Calculated properties

With the learned potential PET-MAD, we obtain for Li2BaO(O2) in P4/mmm, tetragonal a height above the crystal of the lowest other structure found, in a learned potential at its own relaxed structures of -37 meV per atom. Calculations on USi in Pnma with the learned potential PET-OMATPES yield a height above the crystal of the lowest other structure found, in a learned potential at its own relaxed structures of 8 meV per atom. With the learned potential PET-OMATPES, we obtain for ordered NiSn0.25Si0.75 in Pm, monoclinic a height above the crystal of the lowest other structure found, in a learned potential at its own relaxed structures of -20 meV per atom. With the learned potential PET-MAD, we obtain for Ba5GeO3 in Cmcm, orthorhombic a height above the crystal of the lowest other structure found, in a learned potential at its own relaxed structures of 23 meV per atom.